First-principles data

r2SCAN+rVV10 predicts that GaAgTeS [I2_12_12_1, no. 24] has a magnetic moment of 0.00 Bohr magnetons per atom. HSE06+D3 gives magnesium indium selenide [R3m, no. 160] a magnetic moment of 0.00 Bohr magnetons per atom. HSE06+D3 predicts that β-Ga2Se3 [Cc] has a magnetic moment of 0.00 Bohr magnetons per atom. DFT (r2SCAN) predicts that CaSc2S4 [Fd-3m] has a magnetic moment of 0.00 Bohr magnetons per atom. r2SCAN+rVV10 gives sulvanite copper niobium selenide [P-43m, no. 215] a magnetic moment of 0.00 Bohr magnetons per atom. DFT (r2SCAN) gives sodium orthonitrate [Pmn2_1, no. 31] a magnetic moment of 0.00 Bohr magnetons per atom. DFT (r2SCAN) predicts that PdSi39 [I-4] has a magnetic moment of 0.00 Bohr magnetons per atom. r2SCAN+rVV10 gives Pb2CdO2I2 [C2/m] a magnetic moment of 0.00 Bohr magnetons per atom. r2SCAN+rVV10 gives Sr2PCl [Fd-3m, no. 227] a magnetic moment of 0.00 Bohr magnetons per atom. DFT (PBE) gives PtCaGe [Pnma, no. 62] a magnetic moment of 0.00 Bohr magnetons per atom. rev-vdW-DF2 gives PtRb2 [Fm-3m, no. 225] a magnetic moment of 0.00 Bohr magnetons per atom. r2SCAN+rVV10 gives antiperovskite ZnNi3C a magnetic moment of 0.00 Bohr magnetons per atom.